Calculated properties

| crystal | symmetry | case | theory | lowest zone-center optical phonon frequency (negative if imaginary) [cm^-1] |
|---|---|---|---|---|
| Au2In2BiSb | P-4m2 | +3% biaxial strain in the (001) plane, other dimensions held | r2SCAN meta-GGA | 31.51 |